Calculated properties

Hf2Ta3Nb2C7 (space group R-3m) | SevenNet-0 (machine-learned potential) | E_form -0.74 eV atom⁻¹
Ba4As2S (space group Fd-3m) | r2SCAN | E_form -1.55 eV atom⁻¹
AlVO4 (space group Cmcm) | revTPSS (remark: doubtful: it includes the strain energy of another functional's geometry) | E_form -2.53 eV atom⁻¹
SrVCoP2 (space group I-4m2) | HSE06 (remark: doubtful: it includes the strain energy of another functional's geometry) | E_form -0.89 eV atom⁻¹
Mn2CoAl2B2 (space group Cmmm) | r2SCAN+rVV10 (remark: doubtful: it includes the strain energy of another functional's geometry) | E_form -0.45 eV atom⁻¹
TaSn2S3TeSe2 (space group Cm) | PET-OMAD-S (machine-learned potential) (remark: doubtful: it includes the strain energy of another functional's geometry) | E_form -0.49 eV atom⁻¹
Ba4Au3 (space group P-1) | r2SCAN+SOC (remark: doubtful: it includes the strain energy of another functional's geometry) | E_form -0.66 eV atom⁻¹
Ba5RhAu2 (space group Pbam) | r2SCAN | E_form -0.51 eV atom⁻¹
TaRu2Ge (space group I4/mmm) | r2SCAN | E_form -0.40 eV atom⁻¹
Hf4Zr2C3O2 (space group C2) | SCAN+rVV10 (remark: doubtful: it includes the strain energy of another functional's geometry) | E_form -1.73 eV atom⁻¹
ZnHgBa4Cu2O8 (space group I4/mmm) | r2SCAN | E_form -1.93 eV atom⁻¹
Cs3KAg4F12 (space group P422) | PBEsol | E_form -1.87 eV atom⁻¹
Sr3CoRh2Ir3Ge6 (space group F222) | r2SCAN | E_form -0.72 eV atom⁻¹
CaFAt (space group P4/nmm) | r2SCAN+D3(BJ) | E_form -3.08 eV atom⁻¹
MnWFeB2 (space group Cmmm) | SevenNet-l3i5 (machine-learned potential) | E_form -0.38 eV atom⁻¹
VMoAs4 (space group Cm) | LDA (remark: doubtful: it includes the strain energy of another functional's geometry) | E_form -0.38 eV atom⁻¹
Y4Zn3Al (space group R-3m) | PBEsol | E_form -0.38 eV atom⁻¹
CaRhSb2 (space group P4/nmm) | BLYP | E_form -0.63 eV atom⁻¹
ZrCoZn (space group P-62m) | OFR2 (remark: doubtful: it includes the strain energy of another functional's geometry) | E_form -0.32 eV atom⁻¹
hexagonal YGaO3 (space group P63cm) | optPBE-vdW | E_form -2.97 eV atom⁻¹
Ga2BP3 (space group Cm) | r2SCAN+SOC (remark: doubtful: it includes the strain energy of another functional's geometry) | E_form -0.34 eV atom⁻¹
Ti2ZnSn (space group I4/mmm) | r2SCAN | E_form -0.33 eV atom⁻¹
HgZn2SSe2 (space group Imm2) | r2SCAN+D3(BJ)-ATM+SOC (remark: doubtful: it includes the strain energy of another functional's geometry) | E_form -0.66 eV atom⁻¹
CdAt2 (space group P-3m1) | r2SCAN+D3(BJ) | E_form -0.78 eV atom⁻¹